* FeSi-type RuGe, point defect Te_Ge, site fraction 1/16: PBEsol (remark: doubtful: the moment doesn't fit the electron count, so bands are partly filled on this k-mesh) calculated highest occupied to lowest unoccupied eigenvalue gap 0.000 eV
* α-PbO2-type germanium oxide: r2SCAN energy at which optical absorption first reaches 10 per micrometre 5.369 eV, reflectivity R(λ = 589 nm) 11.60 %, RI at 589 nm 2.033, absorption index k at 589 nm 0.000, RI at 193 nm 2.286, absorption index k at 193 nm 0.323 [experiment: GeO2 (phase not stated): refractive index = 2.016 (at 589 nm, 6-coordinate polymorph)]
* monoclinic W5Ta3C3N5 [Pm], neutral point defect v_N (site 2 of 5), 32 atoms per supercell, pure elements as reference: r2SCAN formation enthalpy 1.4 eV
* (101) tetragonal Hg2SiS4 surface [I-42m], 15.1 Å thick: HSE06 calculated smallest direct gap 2.847 eV
* (001) tetragonal TaHfSi surface [I4/mmm], 21.7 Å thick: HSE06 near-Fermi-level density of states (DOS, window half-width ≈ 0.2 eV) 0.395 states/eV per atom
* orthorhombic VNbSc2O8 [Amm2]: HSE06 formation energy from the elements -3.1 eV/atom
* Ta3Zn2N [P4132], (001) surface, 6.9 Å film: GAM (remark: doubtful: it includes the strain energy of another functional's geometry) surface formation energy 3.0 J m⁻²
* tetragonal Zn4S3Te [I-42m]: Stillinger-Weber (force field) G_VRH 34.67 GPa, Young's modulus (Voigt–Reuss–Hill average) 91.51 GPa, C11 120.3 GPa, C12 66.82 GPa, C13 67.13 GPa, C33 119.2 GPa